Simulation summary

According to r2SCAN meta-GGA, rhombohedral LuBi<sub>3</sub>O<sub>6</sub> (space group R-3) has a mean electron mass of 1.20 electron masses.
At the r2SCAN+rVV10 level, Rb2CaNpTe4 (space group P2/m) shows a mean electron mass of 5.40 electron masses.
At the r2SCAN+rVV10 level, triclinic C<sub>13</sub>H<sub>14</sub>O<sub>4</sub> (space group P-1) shows a mean electron mass of 49.00 electron masses.
At the r2SCAN+rVV10 level, triclinic Rb<sub>2</sub>ZnP<sub>2</sub>Se<sub>6</sub> (space group P-1) shows a mean electron mass of 0.90 electron masses.
At the r2SCAN+rVV10 level, spinel Y<sub>2</sub>MgTe<sub>4</sub> shows a mean electron mass of 0.35 electron masses.
At the r2SCAN+rVV10 level, monoclinic C<sub>15</sub>H<sub>20</sub>N<sub>2</sub>O<sub>2</sub> (space group C2) shows a mean electron mass of 8.70 electron masses.
At the r2SCAN+U level, orthorhombic TlNiGaO<sub>4</sub> (space group Imma) shows a mean electron mass of 0.21 electron masses.
According to r2SCAN+rVV10, monoclinic Na<sub>5</sub>AgBr<sub>6</sub> (space group C2/m) has a mean electron mass of 0.35 electron masses.
At the r2SCAN+rVV10 level, trigonal RbLi2ScSb2 (space group P-3m1, no. 164) shows a mean electron mass of 1.10 electron masses.
At the r2SCAN+rVV10 level, C8H14N4OS (space group P-1) shows a mean electron mass of 13.00 electron masses.
According to r2SCAN+rVV10, RbTl2PaSe4 (space group P2/m) has a mean electron mass of 4.00 electron masses.
At the r2SCAN+rVV10 level, rhombohedral Ba<sub>2</sub>BiI (space group R-3m) shows a mean electron mass of 0.39 electron masses.
At the r2SCAN meta-GGA level, monoclinic K<sub>2</sub>ZrSi<sub>2</sub>O<sub>7</sub> (space group P2<sub>1</sub>/c) shows a mean electron mass of 2.10 electron masses.
According to r2SCAN meta-GGA, MgV2O6 (space group C2/m) has a mean electron mass of 3.30 electron masses.
At the r2SCAN+U+rVV10 level, monoclinic KCoInCl<sub>6</sub> (space group C2) shows a mean electron mass of 25.00 electron masses.
At the r2SCAN+rVV10 level, orthorhombic RbLuMgS<sub>3</sub> (space group Cmcm) shows a mean electron mass of 0.60 electron masses.
At the r2SCAN+rVV10 level, tetragonal Cs<sub>2</sub>RhBr<sub>4</sub>F<sub>2</sub> (space group I4/mmm) shows a mean electron mass of 7.40 electron masses.
At the r2SCAN+rVV10 level, monoclinic TlIn2UCl8 (space group P2/m, no. 10) shows a mean electron mass of 6.00 electron masses.
At the r2SCAN meta-GGA level, monoclinic BiHgF<sub>5</sub> (space group C2/c) shows a mean electron mass of 1.60 electron masses.
According to r2SCAN meta-GGA, Ba6Y2Ga4O15 (space group P2/c) has a mean electron mass of 0.50 electron masses.
According to r2SCAN+rVV10, monoclinic K<sub>2</sub>Cd<sub>2</sub>Te<sub>2</sub>S (space group C2/m) has a mean electron mass of 0.26 electron masses.
According to r2SCAN meta-GGA, Lu7YO12 (space group I212121) has a mean electron mass of 0.46 electron masses.
According to r2SCAN meta-GGA, orthorhombic lithium digermanate (space group Ccc2) has a mean electron mass of 0.53 electron masses.
According to r2SCAN+rVV10, BaTcO4Br (space group C2/m) has a mean electron mass of 9.60 electron masses.